First-principles data

* amorphous In-Ga-O with In:Ga = 1:5, O atom (bonded to 3 Ga; 2.99 Å from the defect) at an O vacancy (charge 0; the missing O was bonded to 3 Ga; nearest metals Ga at 1.4 Å, Ga at 1.6 Å, Ga at 2.8 Å, Ga at 3.2 Å and Ga at 3.4 Å): HSE06 on r2SCAN geometries (remark: such values missed their lab check; a learned potential made the glass) quadrupole coupling C_Q of ¹⁷O 6.80 MHz
* amorphous Ga-Zn-O with Ga:Zn = 1:5, O atom (bonded to 4 Zn; 3.10 Å from the defect) at an O vacancy holding two H (charge +2; as one H on metal and a hydroxyl; the missing O was bonded to 4 Zn; nearest metals Zn at 1.9 Å, Zn at 1.9 Å, Zn at 2.3 Å, Zn at 2.9 Å and Zn at 3.1 Å): r2SCAN meta-GGA (remark: such values missed their lab check; a learned potential made the glass) quadrupole coupling C_Q of ¹⁷O 2.84 MHz, field-gradient asymmetry η 0.67
* amorphous Ga-Zn-O with Ga:Zn = 2:1, O atom (bonded to 2 Ga and 1 Zn; 2.81 Å from the defect) at an O vacancy (charge +2; the missing O was bonded to 3 Ga and 1 Zn; nearest metals Ga at 2.4 Å, Ga at 2.4 Å, Ga at 2.5 Å, Zn at 2.7 Å and Zn at 3.0 Å): r2SCAN meta-GGA (remark: such values missed their lab check; a learned potential made the glass; includes a lasting rearrangement of the glass) quadrupole coupling C_Q of ¹⁷O -5.42 MHz, field-gradient asymmetry η 0.67
* amorphous multicomponent oxide with In, Ga and Zn cations in a mole ratio of 1:4:1, O atom (bonded to 1 In, 1 Ga and 1 Zn; 3.30 Å from the defect) at an O vacancy (charge 0; the missing O was bonded to 1 In and 2 Ga; nearest metals Ga at 1.8 Å, In at 1.8 Å, Ga at 2.6 Å, Ga at 3.3 Å and Ga at 3.3 Å): LAK on r2SCAN geometries (remark: such values missed their lab check; a learned potential made the glass) quadrupole coupling C_Q of ¹⁷O 4.83 MHz
* amorphous In-Ga oxide (In:Ga = 2:1), O atom (neighbours Ga at 1.95 Å (which has 5 O), In at 2.11 Å (5 O), Ga at 2.17 Å (4 O), In at 2.26 Å (6 O); 2.43 Å from the defect) at an O vacancy with one H 2.8 Å away (charge -1; as H on metal; the missing O was bonded to 2 In and 2 Ga; the metals nearest to the vacant site are In at 1.8 Å, Ga at 1.9 Å, In at 2.2 Å, Ga at 2.5 Å and Ga at 3.6 Å): r2SCAN meta-GGA (remark: such values missed their lab check; a learned potential made the glass; metals trap two of the electrons, and in HSE06 such forms are almost never as stable as charge +1; includes a lasting rearrangement of the glass) quadrupole coupling C_Q of ¹⁷O 2.49 MHz, field-gradient asymmetry η 0.77
* amorphous Ga-Zn oxide (Ga:Zn = 5:1), O atom (bonded to 2 Ga and 1 Zn; 2.01 Å from the defect) at interstitial H (charge -1; as a hydroxyl; nearest metals Ga at 2.5 Å, Ga at 2.8 Å, Ga at 2.8 Å, Ga at 2.8 Å and Zn at 3.2 Å): r2SCAN meta-GGA (remark: such values missed their lab check; a learned potential made the glass; metals trap two of the electrons) quadrupole coupling C_Q of ¹⁷O 3.18 MHz, field-gradient asymmetry η 0.52
* amorphous In-Ga-Zn oxide (In:Ga:Zn = 5:1:6), O atom (bonded to 1 In and 3 Zn; 3.03 Å from the defect) at an O vacancy holding one H (charge -1; as H on metal; the missing O was bonded to 4 Zn; nearest metals Zn at 1.8 Å, Zn at 1.9 Å, Zn at 2.1 Å, Zn at 2.1 Å and Ga at 3.5 Å): r2SCAN meta-GGA (remark: such values missed their lab check; a learned potential made the glass; it may ionize in a larger cell; metals trap two of the electrons, and in HSE06 such forms are almost never as stable as charge +1) quadrupole coupling C_Q of ¹⁷O 1.90 MHz, field-gradient asymmetry η 0.39
* amorphous In-Ga-O with In:Ga = 1:2, O atom (bonded to 2 In and 1 Ga; 3.75 Å from the defect) at an O vacancy (charge +2; the missing O was bonded to 1 In and 2 Ga; nearest metals Ga at 2.4 Å, In at 2.5 Å, Ga at 2.5 Å, In at 3.1 Å and Ga at 3.6 Å): r2SCAN meta-GGA (remark: such values missed their lab check; a learned potential made the glass; includes a lasting rearrangement of the glass) quadrupole coupling C_Q of ¹⁷O 5.39 MHz, field-gradient asymmetry η 0.79
* amorphous In-Zn oxide (In:Zn = 1:2), O atom (bonded to 3 In and 1 Zn at 2.00 to 2.17 Å), defect-free, quenched sample 7: HSE06 on r2SCAN geometries (remark: such values missed their lab check; a learned potential made the glass) quadrupole coupling C_Q of ¹⁷O 1.67 MHz
* amorphous Ga-Zn-O with Ga:Zn = 1:2, O atom (neighbours Ga at 1.81 Å (which has 4 O), Zn at 1.93 Å (4 O), Ga at 2.21 Å (5 O); 2.85 Å from the defect) at interstitial H (charge -1; as H on metal; nearest metals Zn at 1.6 Å, Zn at 1.7 Å, Ga at 2.7 Å, Zn at 3.0 Å and Ga at 3.5 Å): r2SCAN meta-GGA (remark: such values missed their lab check; a learned potential made the glass; usually not the lowest form at this charge; includes a lasting rearrangement of the glass) quadrupole coupling C_Q of ¹⁷O -5.25 MHz, field-gradient asymmetry η 0.78
* amorphous multicomponent oxide with In, Ga and Zn cations in a mole ratio of 2:3:1, O atom (bonded to 4 In; 2.59 Å from the defect) at an O vacancy holding one H (charge +1; as H on metal; the missing O was bonded to 3 In and 1 Ga; nearest metals In at 2.3 Å, In at 2.4 Å, Ga at 2.4 Å, In at 2.5 Å and Ga at 2.8 Å): LAK on r2SCAN geometries (remark: such values missed their lab check; a learned potential made the glass; the sign means little, as η is near 1) quadrupole coupling C_Q of ¹⁷O -2.40 MHz
* amorphous In-Zn-O with In:Zn = 2:1, O atom (bonded to 3 In and 1 Zn; 2.89 Å from the defect) at an O vacancy with one H 3.1 Å away (charge -1; as H on metal; the missing O was bonded to 3 In; the metals nearest to the vacant site are In at 1.5 Å, In at 2.1 Å, In at 2.4 Å, Zn at 2.4 Å and In at 3.6 Å): r2SCAN meta-GGA (remark: such values missed their lab check; a learned potential made the glass; it may ionize in a larger cell; metals trap two of the electrons, and in HSE06 such forms are almost never as stable as charge +1; includes a lasting rearrangement of the glass) quadrupole coupling C_Q of ¹⁷O 2.86 MHz, field-gradient asymmetry η 0.36
* amorphous InGaZnO4 (cooled at 3 K/ps), O atom (bonded to 1 In, 1 Ga and 1 Zn; 3.17 Å from the defect) at an O vacancy with one H 2.9 Å away (charge -1; as H on metal; the missing O was bonded to 3 In; the metals nearest to the vacant site are In at 1.9 Å, In at 1.9 Å, In at 2.0 Å, Zn at 2.9 Å and Ga at 3.5 Å): HSE06 on r2SCAN geometries (remark: such values missed their lab check; a learned potential made the glass; metals trap two of the electrons, and in HSE06 such forms are almost never as stable as charge +1; includes a lasting rearrangement of the glass) quadrupole coupling C_Q of ¹⁷O 4.24 MHz
* amorphous In-Ga-Zn oxide (In:Ga:Zn = 2:1:2), O atom (bonded to 2 In and 2 Zn at 1.95 to 2.20 Å), defect-free, quenched sample 5: r2SCAN meta-GGA (remark: such values missed their lab check; a learned potential made the glass) quadrupole coupling C_Q of ¹⁷O 2.45 MHz, field-gradient asymmetry η 0.83
* a-Ga2O3, O atom (bonded to 3 Ga; 2.89 Å from the defect) at interstitial H (charge -1; as H on metal; nearest metals Ga at 1.5 Å, Ga at 2.6 Å, Ga at 2.6 Å, Ga at 2.7 Å and Ga at 3.4 Å): r2SCAN meta-GGA (remark: such values missed their lab check; a learned potential made the glass; usually not the lowest form at this charge) quadrupole coupling C_Q of ¹⁷O 5.76 MHz, field-gradient asymmetry η 0.44
* amorphous Ga-Zn-O with Ga:Zn = 1:1, O atom (bonded to 2 Ga and 1 Zn at 1.86 to 1.96 Å), defect-free, quenched sample 5: r2SCAN meta-GGA (remark: such values missed their lab check; a learned potential made the glass; the sign means little, as η is near 1) quadrupole coupling C_Q of ¹⁷O 3.28 MHz, field-gradient asymmetry η 0.93
* amorphous multicomponent oxide with In, Ga and Zn cations in a mole ratio of 4:1:1, O atom (bonded to 2 In and 1 Zn; 3.73 Å from the defect) at an O vacancy holding two H (charge +2; as one H on metal and a hydroxyl; the missing O was bonded to 4 In; nearest metals In at 2.1 Å, In at 2.3 Å, In at 2.5 Å, In at 2.6 Å and Ga at 3.3 Å): r2SCAN meta-GGA (remark: such values missed their lab check; a learned potential made the glass) quadrupole coupling C_Q of ¹⁷O 4.97 MHz, field-gradient asymmetry η 0.05
* amorphous In-Zn-O with In:Zn = 5:1, O atom (bonded to 3 In; to 4 In without the defect; 3.02 Å from the defect) at an O vacancy (charge 0; the missing O was bonded to 3 In; nearest metals In at 1.5 Å, In at 1.9 Å, In at 2.7 Å, In at 2.8 Å and Zn at 2.9 Å): r2SCAN meta-GGA (remark: such values missed their lab check; a learned potential made the glass) quadrupole coupling C_Q of ¹⁷O 1.93 MHz, field-gradient asymmetry η 0.67
* amorphous multicomponent oxide with In, Ga and Zn cations in a mole ratio of 3:2:1, O atom (bonded to 3 In and 1 Ga; 2.73 Å from the defect) at an O vacancy holding two H (charge 0; as two H on metals; the missing O was bonded to 2 In and 1 Ga; nearest metals Ga at 2.0 Å, In at 2.0 Å, In at 2.2 Å, Ga at 3.2 Å and Ga at 3.4 Å): r2SCAN meta-GGA (remark: such values missed their lab check; a learned potential made the glass) quadrupole coupling C_Q of ¹⁷O 2.65 MHz, field-gradient asymmetry η 0.64
* amorphous multicomponent oxide with In, Ga and Zn cations in a mole ratio of 10:1:1, O atom (bonded to 4 In; 3.56 Å from the defect) at interstitial H (charge -1; as a hydroxyl; nearest metals In at 2.4 Å, In at 2.7 Å, In at 2.8 Å, Ga at 2.9 Å and In at 3.4 Å): r2SCAN meta-GGA (remark: such values missed their lab check; a learned potential made the glass; the structure isn't a minimum in HSE06; it may ionize in a larger cell; metals trap two of the electrons, and in HSE06 such forms are almost never as stable as charge +1; includes a lasting rearrangement of the glass) quadrupole coupling C_Q of ¹⁷O 1.95 MHz, field-gradient asymmetry η 0.25
* amorphous In-Zn-O with In:Zn = 1:5, O atom (bonded to 4 Zn; 3.38 Å from the defect) at interstitial H (charge -1; as H on metal; nearest metals Zn at 1.6 Å, Zn at 1.7 Å, Zn at 2.9 Å, Zn at 3.2 Å and Zn at 3.2 Å): r2SCAN meta-GGA (remark: such values missed their lab check; a learned potential made the glass; usually not the lowest form at this charge; includes a lasting rearrangement of the glass) quadrupole coupling C_Q of ¹⁷O 1.51 MHz, field-gradient asymmetry η 0.76
* amorphous In-Zn-O with In:Zn = 1:3, O atom (bonded to 4 Zn; 3.02 Å from the defect) at an O vacancy (charge 0; the missing O was bonded to 2 In and 1 Zn; nearest metals In at 2.0 Å, In at 2.1 Å, Zn at 2.6 Å, Zn at 2.8 Å and Zn at 3.4 Å): r2SCAN meta-GGA (remark: such values missed their lab check; a learned potential made the glass; it may ionize in a larger cell; the sign means little, as η is near 1) quadrupole coupling C_Q of ¹⁷O 1.78 MHz, field-gradient asymmetry η 0.90
* amorphous multicomponent oxide with In, Ga and Zn cations in a mole ratio of 1:3:6, O atom (bonded to 2 In and 2 Zn; 3.18 Å from the defect) at interstitial H (charge +1; as a hydroxyl; nearest metals Zn at 2.4 Å, Zn at 2.4 Å, Zn at 2.5 Å, In at 2.8 Å and Ga at 2.8 Å): r2SCAN meta-GGA (remark: such values missed their lab check; a learned potential made the glass; includes a lasting rearrangement of the glass) quadrupole coupling C_Q of ¹⁷O -3.30 MHz, field-gradient asymmetry η 0.31
* amorphous multicomponent oxide with In, Ga and Zn cations in a mole ratio of 2:1:3, O atom (bonded to 1 In and 3 Zn at 1.96 to 2.30 Å), defect-free, quenched sample 4: r2SCAN meta-GGA (remark: such values missed their lab check; a learned potential made the glass) quadrupole coupling C_Q of ¹⁷O 3.07 MHz, field-gradient asymmetry η 0.12
* amorphous multicomponent oxide with In, Ga and Zn cations in a mole ratio of 1:3:2, O atom (bonded to 2 Ga and 1 Zn at 1.91 to 2.01 Å), defect-free, quenched sample 8: HSE06 on r2SCAN geometries (remark: such values missed their lab check; a learned potential made the glass) quadrupole coupling C_Q of ¹⁷O 3.70 MHz
* amorphous In-Ga oxide (In:Ga = 3:1), O atom (bonded to 3 In; 1.97 Å from the defect) at interstitial H (charge +1; as a hydroxyl; nearest metals In at 2.5 Å, In at 2.7 Å, In at 2.9 Å, In at 3.2 Å and In at 3.3 Å): HSE06 on r2SCAN geometries (remark: such values missed their lab check; a learned potential made the glass) quadrupole coupling C_Q of ¹⁷O 4.86 MHz